1. BeO (#136), uniaxially strained by +0.5% along [001]: HSE06+BSE binding energy E_bind of the lowest momentum-direct exciton 0.736 eV, 589 nm refractive index with excitonic contributions included 1.755 [experiment: unstrained BeO (hexagonal, P63mc): refractive index = 1.719 (293 K); unstrained BeO (wurtzite, P63mc): exciton binding energy = 0.175 eV]
2. CsScO2 (P4/nmm), on the lattice of RbScO2: HSE06+BSE binding energy E_bind of the lowest momentum-direct exciton 0.778 eV, lowest optically allowed excitonic transition energy 4.192 eV, 589 nm refractive index with excitonic contributions included 1.992
3. BeS (#164): HSE06+BSE binding energy E_bind of the lowest momentum-direct exciton 0.692 eV, lowest optically allowed excitonic transition energy 5.265 eV, 589 nm refractive index with excitonic contributions included 2.321
4. KAuO2 (#63): HSE06+BSE binding energy E_bind of the lowest momentum-direct exciton 2.255 eV
5. BaHfSb2O8 (P-3m1): HSE06+BSE binding energy E_bind of the lowest momentum-direct exciton 1.244 eV, lowest optically allowed excitonic transition energy 3.125 eV, 589 nm refractive index with excitonic contributions included 1.926
6. scheelite-type YVO4 (#88), (100)-plane biaxial strain: -1%: HSE06+BSE binding energy E_bind of the lowest momentum-direct exciton 0.969 eV, lowest optically allowed excitonic transition energy 3.738 eV, 589 nm refractive index with excitonic contributions included 2.276 [experiment: unstrained YVO4 (zircon type, I41/amd): refractive index = 1.98 (at 589 nm, synthetic)]
7. RbAuO2 (#63): HSE06+BSE binding energy E_bind of the lowest momentum-direct exciton 2.297 eV
8. Zr2SiGeO8 (#119): G0W0+BSE binding energy E_bind of the lowest momentum-direct exciton 0.874 eV, lowest optically allowed excitonic transition energy 6.697 eV, 589 nm refractive index with excitonic contributions included 2.028